Computed values

DFT-r2SCAN run on LuWC2 (R-3m) finished: mean atomic volume = 11.8 A^3/atom
PBEsol with the coupling to phonons run on TiAl7 intermetallic (P4/mmm) finished: linear specific heat coefficient = 20.19 mJ/(mol K²)
r2SCAN+rVV10 run on As1 Bi1 Cd1 Cs2 Sr1 (Pmc21) finished: calculated VBM–CBM gap = 0.65 eV
r2SCAN with the gap of G0W0@r2SCAN, with independent particles run on Ge1 Se2 (I-42d), gap: G0W0, wavelength: 532, pitch: 239, height: 266 finished: film RI at 532 nm = 2.75, film k at 532 nm = 0.00
r2SCAN+rVV10 run on As4 Cd1 Ga2 Ge1 (I-42m) finished: formation energy = -0.28 eV/atom
r2SCAN+rVV10 run on In4 N3 O1 (P-43m) finished: width of the transparency window above the lowest plasmon = 1.69 eV, energy width of the hyperbolic regime = 0.00 eV, chroma C* = 16, L* colour parameter = 35, a* (+ red, − green) = -4, CIE 1976 colour parameter b* = -15
HSEsol run on scheelite-type NaReO4 finished: calculated VBM–CBM gap = 5.30 eV
DFT-r2SCAN run on Sb1 Sc4 Te3 (Pm-3m) finished: energy width of the hyperbolic regime = 0.00 eV, chroma C* = 8, L* colour parameter = 59, a* (+ red, − green) = 2, CIE 1976 colour parameter b* = -7, lowest plasma energy ħω_p over all polarisations = 4.50 eV
DFT-r2SCAN run on Ag1 Au1 Cd1 Ge1 Te4(1 0 2) slab (I-4) finished: surface energy = 0.24 J m⁻²
r2SCAN, from the Fermi surface run on Sr4La5C18 (strontium lanthanum carbide) (P4/mmm) finished: average unscreened plasma frequency = 3.60 eV
r2SCAN+U run on Pt2TiO6 (platinum titanium oxide) (P42/mnm), temperature: 300 finished: largest eigenvalue of κ_lat (r2SCAN+U, phonon BTE, T = 300 K) = 36.30 W/m·K, r2SCAN+U BTE mean phonon thermal conductivity at 300 K neglecting phonon-isotope scattering = 30.21 W/m·K, four-phonon scattering fraction for heat-carrying modes at 300 K from the Boltzmann transport equation with r2SCAN+U = 3.6 %, Λ50 (r2SCAN+U phonon BTE, 300 K) = 85.3 nm, BTE-calculated LTC along the a axis at 300 K using r2SCAN+U = 26.65 W/m·K, b-axis lattice thermal conductivity κl at T = 300 K from Boltzmann transport theory at the r²SCAN+U level = 26.65 W/m·K
Boltzmann equation in PET-MAD, on a structure that the potential relaxed and DFT didn't, with Nb's mass set to 24.3 run on F3 Mg2 Nb1 O2 (Pmn21), temperature: 300, mass of: Nb, mass: 24.3 finished: average κL at 300 K (MLIP, BTE, one element's mass modified) = 11.72 W/m·K, lattice thermal conductivity along the most conductive direction at 300 K from the Boltzmann transport equation (machine-learned potential, atomic mass of one element changed) = 18.82 W/m·K, Boltzmann-transport lattice thermal conductivity κl along the poorest-conducting direction at 300 K from a machine-learned force field after mass substitution on one element = 5.01 W/m·K, lattice thermal conductivity anisotropy ratio κ_max/κ_min at 300 K (BTE, machine-learned potential, one element's mass changed) = 3.76, average κL at 300 K without isotope scattering (MLIP, BTE, one element's mass altered) = 11.86 W/m·K, mean relative phonon linewidth at 300 K (BTE, machine-learning potential, one element's mass changed) = 1.02 %
DFT-r2SCAN run on Be3V2O8 (beryllium vanadium oxide) (R3) finished: bulk elastic modulus = 94 GPa
DFT-r2SCAN run on delta-FeAl3Si2 (Pbcn) finished: rigidity modulus = 90 GPa, tensile modulus = 217 GPa
DFT-r2SCAN run on CaRhIr intermetallic (Imma) finished: formation energy = -0.49 eV/atom
DFT-r2SCAN run on Ag1 Ba4 Ca2 Hf8 Nd1 O24 (Pm) finished: lattice thermal conductivity along the most conductive direction at 300 K (BTE, r2SCAN) = 1.81 W/m·K
r2SCAN+D4 run on TeSeO4 (P42/n) finished: formation energy = -0.94 eV/atom
r2SCAN+U run on Na2PbNiO4 (P4122) finished: rigidity modulus = 66 GPa, tensile modulus = 166 GPa
DFT-HSE06 run on Sc2S3 (scandium sulfide) (C2/m) finished: total magnetic moment per atom = 0.00 Bohr magnetons per atom
r2SCAN+rVV10 run on CaY7Bi2Se6 (Fm-3m) finished: lowest plasma energy ħω_p over all polarisations = 3.99 eV, ratio of the second-largest to the largest principal plasma energy = 1, α_sol (flat surface) = 52 %, visible light transmittance of a film 200 nm thick = 4 %, LSPR quality factor −ε′/ε″ (λ = 555 nm) = 0.00, reflectivity at 555 nm = 14 %
DFT-HSE06 run on HgZnAs4 (mercury zinc arsenide) (P41) finished: calculated minimum vertical gap between the valence and conduction bands = 1.10 eV
DFT-HSE06 run on KHg2AlTe4 (P3121) finished: calculated VBM–CBM gap = 1.79 eV
r2SCAN+rVV10 run on TaW2ReS8 (tantalum tungsten rhenium sulfide) (Pmmn) finished: total magnetic moment per atom = 0.00 Bohr magnetons per atom
r2SCAN, intrinsic part, bands filled at 300 K run on As3 Pd2 Pt8 Se5 (P1) finished: spin Hall conductivity (r2SCAN) = 267 ħ/e S/cm, unconventional spin Hall conductivity (r²SCAN, spin polarisation along the spin flow) = 395 ħ/e S/cm